| compound | system | theory | remark | result |
|---|---|---|---|---|
| gaseous Ni(OH)(hfac) | name: (hexafluoroacetylacetonato)(hydroxo)nickel | B2GP-PLYP-D3(BJ)//ωB97X-D3(BJ) | not checked against measurements; a ground state's spin is unsure | IP_ad 9.90 eV |
| gaseous SF5Br | name: bromopentafluorosulfur | CCSD(T)//ωB97X-D3(BJ) | - | IP_ad 11.09 eV |
| gaseous Te(NH2)(NEt2) | name: amido(diethylamido)tellurium | B2GP-PLYP-D3(BJ)//ωB97X-D3(BJ) | not checked against measurements; the ion is at best metastable | IP_ad 7.00 eV |
| gaseous S(OtBu) | name: (tert-butoxo)sulfur | ωB97M-V//ωB97X-D3(BJ) | not checked against measurements | first adiabatic ionization energy (cation fragmented but still loosely held together) 7.86 eV |
| gaseous MnCp(NH3) | name: ammine(cyclopentadienyl)manganese | ωB97M-V//ωB97X-D3(BJ) | not checked against measurements | IP_ad 4.99 eV |
| gaseous CrO2H(NMe2) | name: (dimethylamido)hydridodioxochromium | B2GP-PLYP-D3(BJ)//ωB97X-D3(BJ) | not checked against measurements; the double hybrid and the other functionals disagree | adiabatic ionization potential with rearrangement of the cation 8.62 eV; EA_v 0.20 eV |
| gaseous MnEt(CO)3 | name: tricarbonyl(ethyl)manganese | ωB97M-V//ωB97X-D3(BJ) | not checked against measurements; a ground state's spin is unsure | adiabatic ionization potential with rearrangement of the cation 6.85 eV |
| gaseous [ZnBr2]2 | name: zinc dibromide dimer | r2SCAN-D4//ωB97X-D3(BJ) | not checked against measurements; this method's vertical and adiabatic electronic energies are in an impossible order, so at least one is poor | IP_ad 9.92 eV |
| gaseous Si(allyl)(OMe)3 | name: (allyl)trimethoxysilane | PBE0-D3(BJ)//ωB97X-D3(BJ) | not checked against measurements | IP_ad 8.12 eV |
| gaseous Mn(CO)(CNMe) | name: carbonyl(methyl isocyanide)manganese | ωB97M-V//ωB97X-D3(BJ) | not checked against measurements | IP_ad 5.03 eV |